Q: What does r2SCAN give for Cu2AlInO4 (R-3m) (on the lattice of Cu2InGaO4)?
A: The bulk modulus K is 134 GPa.

Task: estimate the r2SCAN result for L12 Ni₃Ge.
Answer: bulk modulus K 215 GPa

Task: estimate the rVV10 result for SnVPt₂Se₈ (P2/m).
Answer: bulk modulus K 46 GPa

Task: estimate the SevenNet-l3i5+D3(BJ) (machine-learned potential) result for AuSb₃O₆ (P2/m) (on the lattice of AuBi3O6).
Answer: bulk modulus K 59 GPa

Task: estimate the SevenNet-0 (machine-learned potential) result for delafossite ScCuO2 (R-3m).
Answer: bulk modulus K 131 GPa

Task: estimate the r2SCAN+D3(BJ) result for CaS₂ (Pna2₁).
Answer: bulk modulus K 53 GPa

Task: estimate the PBEsol result for Pd₈Ge (I4/mmm).
Answer: bulk modulus K 199 GPa

Task: estimate the BEEF-vdW result for K₂O (Pnma).
Answer: bulk modulus K 22 GPa

Task: estimate the r2SCAN result for Mg₃PtPd₈ (R3̄m).
Answer: bulk modulus K 140 GPa

Task: estimate the PET-MAD-S 1.6 (machine-learned potential) result for TiNbRh₆Pb₄ (Cmmm) (remark: doubtful: it relaxed to a cell whose proportions differ from the given one's by over 8%).
Answer: bulk modulus K 126 GPa

Q: What does PET-OMat-S (machine-learned potential) give for TiSn₂ (Fddd)?
A: The bulk modulus K is 64 GPa.

Task: estimate the PBEsol result for TiPd₇ (P6̄m2).
Answer: bulk modulus K 204 GPa